DFT results

Task: estimate the LAK on r²SCAN geometries result for an O atom (bonded to 4 Zn at 1.94 to 2.08 Å) in amorphous In-Zn oxide (In:Zn = 1:3) (defect-free, quenched sample 1) (remark: such values missed their lab check; a learned potential made the glass; the sign means little, as η is near 1).
Answer: ¹⁷O C_Q 1.32 MHz

Task: estimate the rev-vdW-DF2 on r²SCAN+rVV10 geometries result for single Li atom on freestanding pristine monolayer 1T-SnS₂ (remark: the same calculation in r2SCAN+rVV10 missed its lab check).
Answer: Eb at the lowest-energy site, relative to the free atom (positive = bound) 2.82 eV and saddle-point energy for permeation relative to the free atom -0.11 eV